## Cu₄Al₂InBS₈ [C2]
DFT (PBEsol) results
cell volume per atom: 17.6 Å³/atom

## FeCoPI [Pmm2]
rev-vdW-DF2 results
D(E) averaged from about 0.2 eV below to about 0.2 eV above EF: 0.588 states/eV per atom
mean magnitude of the group velocity on the Fermi surface: 2.870 10⁵ m/s

## Sb₃S₄ [R3̄m]
hybrid DFT (HSE06) results
calculated Eg: 0.00 eV

## CSe₂ [P4₂/mnm], at 1 GPa
rVV10 results
relative enthalpy ΔH vs. the R3̄c polymorph: 19.14 meV/atom

## IrCo₃Ni [Imm2]
rVV10 results
ΔHf: 0.05 eV atom⁻¹

## AgCdSbS4 [I-4], on the lattice of AgCdPS4
DFT (r2SCAN) results
electron effective mass m*: 0.31 m0

## rocksalt ZnSe, at 4 GPa
hybrid DFT (HSE06) results
calculated Eg: 0.00 eV
observed: ZnSe (F-43m) at ambient pressure: band gap 2.6 eV (300 K)

## C₂H₆Zn [P2₁/c]
PBEsol+D3(BJ) results
calculated minimum direct band gap: 4.427 eV

## CuInSn [F4̄3m]
MS-PBEl results
D(E) averaged from about 0.2 eV below to about 0.2 eV above EF: 0.352 states/eV per atom
mean magnitude of the group velocity on the Fermi surface: 11.79 10⁵ m/s

## NbNiPt [Pma2]
TPSS results
net spin moment: 0.18 μB/atom

## ordered GeTe₀.₅S₁.₅ [C2], +1% uniaxial strain along [010], other dimensions held
DFT (PBEsol) results
remark: doubtful
directionally averaged hole effective mass (harmonic mean): 1.119 m0

## Mn₂CoGe [P4/mmm], +3% biaxial strain in the (001) plane
hybrid DFT (HSE06) results
remark: doubtful: it relaxed to a cell whose proportions differ from the given one's by over 8%
D(E) averaged from about 0.2 eV below to about 0.2 eV above EF: 0.327 states/eV per atom
electron spin polarization in an energy window around EF: -21.37 %
largest local spin magnetic moment μ_spin: 4.264 μ_B
strain energy Es: 9.713 meV/atom
avg. in-plane stress (+ = tension): 2.920 GPa

## LiLuPtGe [F-43m]
optB86b-vdW results
cell volume per atom: 16.6 Å³/atom

## TiTaFeCo [F4̄3m], -1% biaxial strain in the (001) plane
MACE-MPA-0 (machine-learned potential) results
strain energy Es: 1.673 meV/atom
avg. in-plane stress (+ = tension): -1.909 GPa

## Mg₂ScTaO₆ [R3]
MACE-MPA-0 (machine-learned potential) results
lowest zone-centre optic mode frequency (negative when imaginary): 185.2 cm⁻¹

## Pb₂CoSbO₆ [Fm3̄m]
DFT (LDA) results
remark: doubtful: the cells may be in different spin or electronic states, so their differences needn't come from the stated change
net spin moment: 0.38 μB/atom

## CaAgBi [P63mc], at 2 GPa
LDA+SOC results
calculated Eg: 0.00 eV

## ZnInGaSe3Te [P1], +1.2% uniaxial strain along [100]
hybrid DFT (HSE06) results
calculated Eg: 1.95 eV

## LuScSi [I4/mmm], -1% biaxial strain in the (001) plane
LAK results
calculated Eg: 0.00 eV

## TiScBr₆ [R3̄]
optB88-vdW results
cell volume per atom: 27.3 Å³/atom

## AuAgCo6In4 [P3m1]
DFT (r2SCAN) results
net spin moment: 0.85 μB/atom

## Mo₅Ge₃ [I4/mcm], -0.75% uniaxial strain along [110]
DFT (PBEsol) results
cell volume per atom: 14.7 Å³/atom

## Ti2Cr2C3 [C2/m]
DFT (r2SCAN) results
ΔHf: -0.54 eV atom⁻¹

## PdAuP₂ [P3̄m1], at 2 GPa
DFT (PBEsol) results
cell volume per atom: 16.3 Å³/atom